DFT results

Sc-Cu-Zn compound ScCu4Zn8 (I4/mmm, #139)
functional: r2SCAN
remark: metallic, and in good metals electrons carry most of the heat
B/G ratio: 2.47
speed of sound (longitudinal): 4.81 km/s
S-wave velocity V_S: 2.47 km/s
average sound velocity: 2.76 km/s
T_D: 343 K
minimum lattice contribution to the thermal conductivity: 0.94 W/(m·K)

La-Cu-Ga compound LaCuGa (Pnma, #62)
functional: r2SCAN
imaginary part of the interband dielectric function at 0.5 eV: 78
imaginary part of the interband dielectric function at 0.75 eV: 37
imaginary part of the interband dielectric function at 1 eV: 29
imaginary part of the interband dielectric function at 1.25 eV: 23
imaginary part of the interband dielectric function at 1.5 eV: 23
imaginary part of the interband dielectric function at 2 eV: 21